CuIn [C2/m]
functional: GGA-PBEsol
DOS within ~0.4 eV of EF: 0.241 states/eV per atom

trigonal CuOSZn [P3m1, #156]
functional: GGA-PBEsol
DOS within ~0.2 eV of EF: 0.425 states/eV per atom
average Fermi velocity: 3.556 10⁵ m/s

rhombohedral CdS [R3m, #160]
functional: HSE12s
theoretical direct gap Eg,dir: 2.270 eV
measured: CdS (wurtzite, P63mc): band gap = 2.42 eV (at Γ)

tetragonal In4MgPt [I4/mcm, #140]
functional: r2SCAN+rVV10
DOS within ~0.4 eV of EF: 0.360 states/eV per atom

orthorhombic Al4Ba3 [Immm, #71], (010) surface, film thickness 12.7 Å
functional: HISS
WF: 2.61 eV

tetragonal CN3Zr4 [P4/mmm, #123], (110) surface, film thickness 11.5 Å
functional: HSE06
WF: 2.30 eV

tetragonal CsH4KPd [I-4m2, #119]
functional: GGA-PBEsol
remark: without LO-TO splitting
highest-frequency Γ mode without LO–TO splitting: 1865 cm-1

hexagonal Ag3Al2Sr [P6/mmm, #191]
functional: vdW-DF2
DOS within ~0.4 eV of EF: 0.500 states/eV per atom

CaTaAs2 [R-3m]
functional: r²SCAN
a-axis lattice constant: 3.786 Å
c-axis length: 20.39 Å

rhombohedral In2P2Sr [R-3m, #166], (11-20) surface, film thickness 6.1 Å
functional: PET-OMAD-S (machine-learned potential)
surface formation energy: 0.83 J/m²

rhombohedral Al7La6 [R-3m, #166]
functional: PET-OMAD-S (machine-learned potential)
remark: without LO-TO splitting
highest-frequency Γ mode without LO–TO splitting: 262 cm-1

monoclinic Cd3SSe4Zn2 [Cm, #8], Se(i) (q = 0) defect, calculated in a cell of 30 atoms
functional: r²SCAN
maximum host-atom displacement: 1.033 Å

tetragonal NiPt2 [I4/mmm, #139], (001) surface, film thickness 5.5 Å
functional: HSEsol
remark: doubtful: the cells may be in different spin or electronic states, so their differences needn't come from the stated change
net spin moment: 0.63 Bohr magnetons per atom

monoclinic Al2Ca3P4 [C2/c, #15], As(P) defect (6-fold site), 1 in every 16 substituted
functional: DD-RSH-CAM
theoretical widest gap in the density of states around EF: 2.056 eV
theoretical ε(lowest unoccupied) − ε(highest occupied): 2.056 eV

cubic KNa2P [Fm-3m, #225], (110) surface, film thickness 10.1 Å
functional: SCAN+rVV10
electron affinity: 2.19 eV

orthorhombic CoTi [Cmcm, #63], (001) surface, film thickness 6.0 Å
functional: r²SCAN
⟨dNN⟩: 2.414 Å
slab thickness d between the centres of the outermost atoms: 4.184 Å
minimum atomic pair distance r_min: 2.381 Å